Relaxed structures from a DFT study of C on O's site next to Nb on Zr's site in ZrO2 (P21/c); at a 3-fold site of O

They can include metastable forms, forms that only their symmetry keeps from distorting, and reference structures, such as a clean host or a free molecule. Many lattices were held, and may come from another functional. Learned potentials proposed many of the starting structures, and made any amorphous part.

A supercell with the defect (1 C, 1 Nb, 47 O and 23 Zr atoms, charge +3), relaxed in r2SCAN:
72
Lattice="-6.0151 5.2249 5.2704 -6.0151 -5.2249 5.2704 3.43 0 10.5114" pbc="T T T"
O -3.443 0.974 3.398
Zr -1.811 -0.232 3.729
Zr -4.705 -2.823 4.177
Zr -4.667 2.398 4.2
O -3.003 -1.713 4.499
O -1.131 1.277 5.157
O -0.634 -1.277 5.336
O -5.791 -1.288 5.413
O -5.785 3.958 5.387
O -3.906 -3.6 6.146
O -3.885 1.679 6.057
Zr -2.221 -2.379 6.362
Zr -2.167 2.741 6.376
Zr -5.119 0.207 6.801
Zr 0.07 0.181 6.753
O -3.405 -0.895 7.108
O -3.569 4.044 7.554
O -6.547 -3.895 7.813
O -6.71 1.322 7.777
O -1.505 1.324 7.791
O -6.228 -1.342 8.048
O -1.045 -1.349 7.974
O -6.325 3.863 7.955
O 0.83 0.849 8.659
O -9.489 0.929 8.7
O -4.331 0.942 8.7
O -4.32 -4.861 8.946
Zr -7.797 -0.229 9.034
Zr -2.636 -0.219 8.983
Zr 2.553 -0.213 8.952
C -4.025 4.139 8.975
Zr -5.641 2.389 9.343
Zr -5.563 -2.791 9.482
O -3.776 -1.851 9.639
O -9.06 -1.573 9.952
O -7.114 1.255 10.423
O -1.972 1.295 10.403
O -6.606 -1.31 10.646
O -1.499 -1.269 10.621
O -4.733 1.827 11.221
O 0.398 1.689 11.285
O -4.808 -3.452 11.356
Zr -3.063 -2.39 11.632
Zr -2.997 2.778 11.691
Zr -11.192 0.178 12.019
Zr -0.827 0.212 12.043
Zr -5.891 0.275 11.988
O -4.193 4.348 12.25
O 0.84 -0.912 12.345
O -4.205 -0.825 12.283
O -2.382 -3.876 13.023
O -7.592 1.317 13.02
O -2.398 1.355 13.054
O -7.016 -1.308 13.272
O -1.934 -1.334 13.292
O -1.89 3.877 13.271
O -5.23 0.909 13.898
Zr -3.496 -0.211 14.269
Nb -8.248 -0.14 14.32
Zr -6.342 -2.902 14.683
Zr -6.361 2.461 14.669
O -4.657 3.498 14.946
O -4.696 -1.701 14.996
O -2.833 -3.967 15.665
O -7.942 1.253 15.662
O -2.809 1.269 15.664
O -7.558 -1.281 15.857
O -5.637 1.701 16.556
Zr -3.916 -2.397 16.903
Zr -3.95 2.818 16.873
Zr -6.798 0.232 17.371
O -5.162 -0.965 17.689

A supercell with the defect (1 C, 1 Nb, 47 O and 23 Zr atoms, charge +3), relaxed in HSE06:
72
Lattice="-6.0151 5.2249 5.2704 -6.0151 -5.2249 5.2704 3.43 0 10.5114" pbc="T T T"
O -3.436 0.979 3.384
Zr -1.816 -0.236 3.728
Zr -4.702 -2.822 4.179
Zr -4.662 2.395 4.201
O -3.01 -1.701 4.513
O -1.125 1.279 5.155
O -0.642 -1.277 5.34
O -5.803 -1.287 5.418
O -5.791 3.96 5.392
O -3.877 1.666 6.04
O -3.899 -3.607 6.127
Zr -2.223 -2.377 6.36
Zr -2.171 2.732 6.37
Zr -5.117 0.211 6.804
Zr 0.077 0.18 6.758
O -3.414 -0.909 7.124
O -3.563 4.05 7.54
O -6.53 -3.882 7.812
O -6.697 1.329 7.773
O -1.493 1.325 7.786
O -1.056 -1.347 7.982
O -6.332 3.869 7.958
O -6.246 -1.33 8.053
O 0.843 0.87 8.64
O -9.487 0.941 8.685
O -4.323 0.957 8.677
C -4.017 4.146 8.939
Zr -7.809 -0.224 9.031
Zr -2.641 -0.219 8.979
Zr 2.55 -0.214 8.952
Zr -5.637 2.392 9.339
Zr -5.579 -2.773 9.494
O -3.8 -1.82 9.665
O -9.055 -1.582 9.948
O -7.1 1.256 10.415
O -1.957 1.293 10.401
O -1.512 -1.272 10.628
O -6.619 -1.311 10.654
O -4.72 1.818 11.201
O -4.797 -3.475 11.329
O 0.411 1.675 11.27
Zr -3.071 -2.386 11.63
Zr -2.995 2.774 11.697
Zr -11.193 0.187 12.015
Zr -0.821 0.211 12.044
Zr -5.885 0.284 11.991
O -4.222 -0.845 12.308
O -4.205 4.325 12.273
O 0.831 -0.926 12.366
O -2.374 -3.877 13.015
O -7.576 1.316 13.011
O -2.385 1.351 13.047
O -7.023 -1.306 13.282
O -1.947 -1.334 13.299
O -1.901 3.877 13.276
O -5.212 0.936 13.878
O -10.315 0.352 14.188
Zr -3.5 -0.212 14.27
Nb -8.248 -0.142 14.31
Zr -6.338 -2.904 14.685
Zr -6.357 2.462 14.674
O -4.71 -1.68 15.018
O -4.671 3.522 14.972
O -7.926 1.252 15.647
O -2.822 -3.964 15.66
O -2.799 1.272 15.659
O -7.585 -1.28 15.861
O -5.627 1.69 16.542
Zr -3.923 -2.387 16.903
Zr -3.952 2.824 16.873
Zr -6.8 0.237 17.368
O -5.174 -0.969 17.7

A supercell with the defect (1 C, 1 Nb, 47 O and 23 Zr atoms, charge +3), relaxed in PBEsol:
72
Lattice="-6.0151 5.2249 5.2704 -6.0151 -5.2249 5.2704 3.43 0 10.5114" pbc="T T T"
O -3.442 0.968 3.398
Zr -1.81 -0.241 3.728
Zr -4.709 -2.833 4.177
Zr -4.667 2.391 4.199
O -3.008 -1.713 4.5
O -1.131 1.277 5.16
O -0.637 -1.276 5.335
O -5.794 -1.286 5.412
O -5.786 3.961 5.383
O -3.904 -3.6 6.136
O -3.882 1.679 6.055
Zr -2.22 -2.374 6.358
Zr -2.163 2.744 6.375
Zr -5.121 0.216 6.801
Zr 0.066 0.186 6.755
O -3.411 -0.9 7.113
O -3.566 4.045 7.555
O -6.545 -3.888 7.816
O -6.708 1.326 7.775
O -1.502 1.323 7.792
O -6.231 -1.338 8.049
O -1.05 -1.35 7.976
O -6.321 3.867 7.953
O -9.487 0.929 8.697
O -4.326 0.948 8.691
O 0.835 0.854 8.654
O -4.317 -4.863 8.935
Zr 2.555 -0.222 8.949
Zr -7.795 -0.233 9.034
Zr -2.635 -0.224 8.982
C -4.032 4.142 8.966
Zr -5.639 2.384 9.34
Zr -5.57 -2.79 9.49
O -3.787 -1.838 9.652
O -9.055 -1.583 9.946
O -7.111 1.255 10.422
O -1.966 1.292 10.405
O -6.608 -1.31 10.649
O -1.503 -1.269 10.622
O -4.725 1.82 11.213
O -4.801 -3.46 11.349
O 0.404 1.687 11.285
Zr -3.062 -2.382 11.633
Zr -2.992 2.784 11.689
Zr -11.197 0.188 12.017
Zr -0.828 0.218 12.044
Zr -5.889 0.286 11.99
O -4.213 -0.832 12.296
O -4.202 4.337 12.261
O 0.837 -0.916 12.352
O -2.38 -3.877 13.022
O -7.587 1.318 13.017
O -2.395 1.356 13.053
O -7.015 -1.314 13.273
O -1.938 -1.336 13.292
O -1.891 3.875 13.269
O -5.223 0.915 13.894
Zr -3.494 -0.219 14.27
Nb -8.242 -0.145 14.316
Zr -6.344 -2.909 14.686
Zr -6.364 2.453 14.67
O -4.702 -1.695 15.006
O -4.665 3.503 14.954
O -2.834 -3.967 15.664
O -7.94 1.254 15.661
O -2.805 1.27 15.663
O -7.56 -1.281 15.859
O -5.634 1.701 16.553
Zr -3.915 -2.387 16.904
Zr -3.947 2.827 16.87
Zr -6.799 0.238 17.37
O -5.164 -0.963 17.692

A supercell with the defect (1 C, 1 Nb, 47 O and 23 Zr atoms, charge +3), relaxed in RPBE:
72
Lattice="-6.0151 5.2249 5.2704 -6.0151 -5.2249 5.2704 3.43 0 10.5114" pbc="T T T"
O -3.444 0.972 3.407
Zr -1.81 -0.235 3.727
Zr -4.709 -2.826 4.177
Zr -4.67 2.395 4.199
O -3.001 -1.719 4.485
O -1.139 1.275 5.157
O -0.628 -1.275 5.333
O -5.781 -1.286 5.411
O -5.776 3.961 5.385
O -3.891 1.687 6.071
O -3.908 -3.598 6.16
Zr -2.219 -2.376 6.361
Zr -2.162 2.742 6.375
Zr -5.123 0.21 6.802
Zr 0.071 0.181 6.75
O -3.4 -0.886 7.094
O -3.567 4.039 7.566
O -6.551 -3.894 7.817
O -6.719 1.323 7.777
O -1.515 1.32 7.792
O -1.033 -1.355 7.968
O -6.217 -1.345 8.046
O -6.317 3.862 7.955
O 0.818 0.823 8.679
O -9.493 0.923 8.711
O -4.337 0.928 8.722
O -4.324 -4.872 8.98
Zr -7.793 -0.233 9.034
Zr -2.633 -0.224 8.983
Zr 2.558 -0.216 8.953
C -4.028 4.123 8.999
Zr -5.641 2.386 9.347
Zr -5.559 -2.793 9.482
O -3.76 -1.879 9.616
O -9.06 -1.573 9.949
O -7.126 1.254 10.426
O -1.985 1.296 10.401
O -6.597 -1.305 10.641
O -1.488 -1.265 10.615
O -4.745 1.844 11.242
O 0.391 1.702 11.296
O -4.824 -3.425 11.384
Zr -3.06 -2.386 11.633
Zr -2.996 2.789 11.682
Zr -11.189 0.18 12.024
Zr -0.832 0.219 12.04
Zr -5.893 0.278 11.988
O -4.177 4.372 12.226
O 0.849 -0.897 12.325
O -4.188 -0.801 12.256
O -2.392 -3.872 13.029
O -7.607 1.316 13.022
O -2.409 1.361 13.056
O -7.007 -1.317 13.262
O -1.922 -1.334 13.288
O -1.879 3.876 13.267
O -5.246 0.884 13.918
Zr -3.493 -0.214 14.267
Nb -8.245 -0.147 14.324
Zr -6.343 -2.907 14.677
Zr -6.365 2.455 14.667
O -4.642 3.473 14.919
O -4.681 -1.721 14.972
O -2.842 -3.969 15.669
O -7.953 1.251 15.672
O -2.817 1.266 15.666
O -7.535 -1.284 15.856
O -5.644 1.714 16.569
Zr -3.912 -2.398 16.902
Zr -3.948 2.823 16.871
Zr -6.798 0.235 17.372
O -5.155 -0.958 17.675
